DFT results

We ran r²SCAN-D4/SMD//B3LYP-D4 on In–Sb bond cleavage in InCl2(H2O)-SbH2 (a cluster model of InSb) by HBr in aqueous solution (3 further explicit waters, etchant at 1 mol/L, its parts already together, a path on which the metal first binds the new group) (remark: this method missed its lab check; the change with temperature is unreliable; the metal has fewer neighbors than in many solids, so may react far more easily than its film; the metal may hold too few waters; ωB97M-V's barriers on metals are below measured ones) and found that its base-10 logarithm of the per-bond Eyring rate in s⁻¹ at 80 °C and a pre-associated etchant concentration of 1 mol L⁻¹ is 0.8.

We ran ωB97M-V/C-PCM//B3LYP-D4 on the aqueous-phase reaction of H2O with SiH(SiH3)F-SiH3 (Si cluster model) that breaks the Si-Si bond (3 further explicit waters, in pure water, associative path) (remark: this method missed its lab check; the change with temperature is unreliable) and found that its common logarithm of the transition-state theory (TST) rate per bond per second in pure water at 80 °C is -3.5 and its common logarithm of the transition-state theory (TST) rate per bond per second in pure water at 160 °C is -1.9.

We ran r²SCAN-D4/SMD//B3LYP-D4 on the aqueous-phase attack of the HF2⁻ ion that cleaves the Si–N bond of Si(NH2)2(OH)-NH2 (a cluster representing silicon nitride) (3 further explicit waters, etchant at 1 mol/L, associative path) (remark: this method missed its lab check; the change with temperature is unreliable; ωB97M-V's Si-N barriers are far below those from measured etch rates) and found that its decadic logarithm of the Eyring–Polanyi rate per bond in s⁻¹ at 80 °C with etchant at 1 mol dm⁻³ is 7.4.

When rupture of the Ge–O bond of Ge(OH)3-OGe(OH)3 (a molecular model of GeO2) on attack by acetic acid in water (3 further explicit waters, etchant at 1 mol/L, associative path) is calculated with r²SCAN-D4/SMD//B3LYP-D4 (remark: this method missed its lab check; the change with temperature is unreliable), the decadic logarithm of the Eyring–Polanyi rate per bond in s⁻¹ at 80 °C with etchant at 1 mol dm⁻³ is 5.8.

We ran PBE0-D3(BJ)/SMD//B3LYP-D4 on Si-H oxidation of SiHF2-H by HO2⁻(aq) (3 further explicit waters, etchant at 1 mol/L, multistep oxidation) (remark: this method missed its lab check; the change with temperature is unreliable) and found that its decadic logarithm of the Eyring–Polanyi rate per bond in s⁻¹ at 80 °C with etchant at 1 mol dm⁻³ is 1.1.

When the aqueous cleavage of the Si-O bond of Si(OH)2-O in the ring Si(OH)2O(SiH2O)3 (a cluster model of SiO2) by OH⁻ (3 further explicit waters, etchant at 1 mol/L, associative path) is calculated with ωB97M-V/C-PCM//B3LYP-D4 (remark: this method missed its lab check; the change with temperature is unreliable), the decadic logarithm of the Eyring–Polanyi rate per bond in s⁻¹ at 80 °C with etchant at 1 mol dm⁻³ is 3.9.

We ran PBE0-D3(BJ)/SMD//B3LYP-D4 on the aqueous cleavage of the Si-N bond of Si(NH2)3-NHSiH3 (a cluster model of silicon nitride) by acetic acid (3 further explicit waters, etchant at 1 mol/L, associative path) (remark: this method missed its lab check; the change with temperature is unreliable; probably overstates the barrier, as another protonated group would leave first; ωB97M-V's Si-N barriers are far below those from measured etch rates) and found that its decadic logarithm of the Eyring–Polanyi rate per bond in s⁻¹ at 80 °C with etchant at 1 mol dm⁻³ is -0.5.

We ran LC-ωPBE-D3(BJ)/SMD//B3LYP-D4 on the aqueous cleavage of the Si-O bond of SiF2-O in the ring SiF2O(SiH2O)3 (a cluster model of SiO2) by OH⁻ (3 further explicit waters, etchant at 1 mol/L, associative path) (remark: this method missed its lab check; the change with temperature is unreliable) and found that its decadic logarithm of the Eyring–Polanyi rate per bond in s⁻¹ at 80 °C with etchant at 1 mol dm⁻³ is 2.8.